DFT results

Crystal, Symmetry, System, Method, Remark, Result
ordered In₀.₅Ga₀.₅As, I4̄2m, -, MACE-MPA-0 (machine-learned potential), -, formation energy -0.3 eV per atom
K₃Cu₂O₄, Cmcm, "neutral H interstitial (Hᵢ), 36-atom simulation cell", r²SCAN, -, largest shift of a host atom 1.266 Å
AcHO2, P21/m, -, TPSS, -, computed smallest direct gap 3.703 eV
InPbClI2, Cmcm, "sheet, 3 layers", HSE06, -, computed smallest direct gap 2.986 eV
Sc₂ZrCo₃, P4/mmm, "substitutional Ta impurity at the Sc site (Ta_{Sc}), 1/8 substitution", PBEsol, -, density of states within about 0.4 eV of the Fermi level 0.780 states/eV per atom; spin polarisation near the Fermi level 5.19 %; largest spin moment on one atom 0.610 μB
NaCuP₆O₁₆, C2/m, -, r²SCAN, doubtful: the cell and its end members may not have kept one structure, energy of mixing from NaP3O8 and CuP3O8 in the C2/m structure 14.00 meV/atom
BaHOI, Pnma, "Ca substituting for Ba, 1 in 8", r2SCAN+D3(BJ)-ATM, -, substitution energy 0.4 eV
ordered Hf₀.₇₅Zr₀.₂₅S₂, -, "substitutional Se impurity at the S site (Se_{S}) (next to 2 Hf and 1 Zr) in a sheet, 1/24 substitution", N12-SX, -, computed widest gap near the Fermi level 2.076 eV; computed gap between filled and empty levels 2.076 eV